Rh3In [I4/mmm] by hybrid DFT (HSE06) => N(E) within ~0.4 eV of EF 0.560 states/eV per atom
Au5Ag6Sn [Immm] by r²SCAN+SOC => N(E) within ~0.4 eV of EF 0.283 states/eV per atom
Nb2MnSi2 [P4/mbm], Sb substituting for Si, 1 in 12 by DFT (r2SCAN) (remark: not the ground state) => N(E) within ~0.4 eV of EF 0.448 states/eV per atom, spin polarization P close to the Fermi level 28.88 %, total spin moment ms of the cell 18.85 Bohr magnetons, largest local spin magnetic moment μ_spin 3.527 Bohr magnetons
Hf4TaSSe9 [P1], neutral Se vacancy (site 2 of 9), 30-atom cell by rVV10 => N(E) within ~0.4 eV of EF 0.344 states/eV per atom
Zr2RuGe2 [P4/mbm], neutral H at an interstitial site, 30 atoms/cell by r²SCAN+rVV10+SOC => N(E) within ~0.4 eV of EF 0.334 states/eV per atom
Be17Zr2 [R-3m] by vdW-DF3-opt1 => N(E) within ~0.4 eV of EF 0.164 states/eV per atom
D022 VAl3, Al-site Ru (site 2 of 2), 1/27 substitution by rMS-RPBEl => N(E) within ~0.4 eV of EF 0.492 states/eV per atom
YCr2CoC [P4/mmm] by hybrid DFT (HSE06) (remark: doubtful: it relaxed to a cell whose proportions differ from the given one's by over 8%) => N(E) within ~0.4 eV of EF 0.246 states/eV per atom, spin polarization P close to the Fermi level -11.78 %, largest local spin magnetic moment μ_spin 2.851 Bohr magnetons
Hf3VS8 [P2/m], Hf-site Nb (site 1 of 3), 1/6 substitution by r²SCAN+D3(BJ)-ATM => N(E) within ~0.4 eV of EF 0.311 states/eV per atom, spin polarization P close to the Fermi level 66.62 %, total spin moment ms of the cell 2.848 Bohr magnetons, largest local spin magnetic moment μ_spin 1.309 Bohr magnetons
Mg4SnSb [P4/mmm], neutral C at an interstitial site, 48 atoms/cell by DFT (r2SCAN) => N(E) within ~0.4 eV of EF 0.332 states/eV per atom
Hf4Cr2CN5 [P-3m1], neutral C interstitial, 48 atoms/cell by r²SCAN-L (remark: doubtful) => N(E) within ~0.4 eV of EF 0.271 states/eV per atom, spin polarization P close to the Fermi level -28.94 %, total spin moment ms of the cell 13.9 Bohr magnetons, largest local spin magnetic moment μ_spin 2.388 Bohr magnetons
CaRh2Ge2 [I4/mmm], neutral Ge interstitial, 25 atoms/cell by AM05 => N(E) within ~0.4 eV of EF 0.426 states/eV per atom
ZrCuGe [I4/mmm] by DFT (PBEsol) => N(E) within ~0.4 eV of EF 0.359 states/eV per atom, VRH shear modulus G 87.84 GPa, isotropic Young's modulus in the Voigt–Reuss–Hill (VRH) scheme 219.4 GPa, single-crystal elastic constant C11 244.2 GPa, single-crystal elastic constant C12 114.2 GPa, single-crystal elastic constant C13 76.61 GPa
V3CoNi2Si3 [P3m1] by mBEEF => N(E) within ~0.4 eV of EF 0.799 states/eV per atom
Ca4Rh3H12 [Im-3m], H-site F (1-fold site), 1/24 substitution by DFT (r2SCAN) (remark: doubtful) => N(E) within ~0.4 eV of EF 0.137 states/eV per atom
CuIn [P63/mmc], In-site Cd, 1/12 substitution by HSE12s (remark: doubtful) => N(E) within ~0.4 eV of EF 0.322 states/eV per atom
TiMn2Al [P4/mmm] by DFT (PBEsol) => N(E) within ~0.4 eV of EF 0.711 states/eV per atom, spin polarization P close to the Fermi level -53.35 %, largest local spin magnetic moment μ_spin 1.705 Bohr magnetons
Zr5Ge3N [P63/mcm] by hybrid DFT (HSE06) => N(E) within ~0.4 eV of EF 0.349 states/eV per atom
Ti7C3N4 [R-3m] by DFT (r2SCAN) => N(E) within ~0.4 eV of EF 0.320 states/eV per atom
Au3Sn2Sb2 [C2/m], Pd substituting for Au (7-fold site), 1 in 12 by r²SCAN+SOC => N(E) within ~0.4 eV of EF 0.403 states/eV per atom
HfZrIr2W2 [Imm2] by DFT (r2SCAN) => N(E) within ~0.4 eV of EF 0.797 states/eV per atom, VRH shear modulus G 97.68 GPa, isotropic Young's modulus in the Voigt–Reuss–Hill (VRH) scheme 259.0 GPa, ν (Hill average) 0.326, longitudinal wave velocity of the polycrystalline aggregate 4.826 km/s, polycrystalline shear wave velocity 2.454 km/s
CaLa2InO [P4/mmm] by DFT (LDA) => N(E) within ~0.4 eV of EF 0.529 states/eV per atom
Y5InAl2 [Fmmm], neutral In vacancy defect, 32 atoms/cell by vdW-DF3-opt1 => N(E) within ~0.4 eV of EF 1.235 states/eV per atom
Au3Cu8 [C2/m] by r²SCAN+SOC => N(E) within ~0.4 eV of EF 0.289 states/eV per atom
Os2O2Br3Cl [C2] by DFT (LDA) (remark: doubtful) => N(E) within ~0.4 eV of EF 0.260 states/eV per atom
Hf3Pt2PdZnIn2 [Cm] by hybrid DFT (HSE06) => N(E) within ~0.4 eV of EF 0.249 states/eV per atom
MgSc2Pd3 [P4/mmm], neutral Pd vacancy defect (next to 4 Mg, 6 Pd and 4 Sc), 24 atoms/cell by hybrid DFT (HSE06) => N(E) within ~0.4 eV of EF 0.449 states/eV per atom
Sr2MgRh4Ge3 [C222], Ge-site Bi (4-fold site), 1/9 substitution by SG4 => N(E) within ~0.4 eV of EF 0.453 states/eV per atom
Ge2SbPTe6 [Pm] by revTPSS => N(E) within ~0.4 eV of EF 0.466 states/eV per atom
In3Ga3P4Sb2 [P1], neutral antisite Sb on the Ga sublattice (next to 1 In, 1 P and 2 Sb), 36 atoms/cell by DFT (PBEsol) => N(E) within ~0.4 eV of EF 0.137 states/eV per atom
Zr4FeCu3 [P4/mmm] by TM => N(E) within ~0.4 eV of EF 0.998 states/eV per atom, spin polarization P close to the Fermi level -0.99 %, largest local spin magnetic moment μ_spin 1.225 Bohr magnetons
Rh2Pt3 [I4/mmm], neutral Rh vacancy defect, 45 atoms/cell by hybrid DFT (HSE06) => N(E) within ~0.4 eV of EF 1.093 states/eV per atom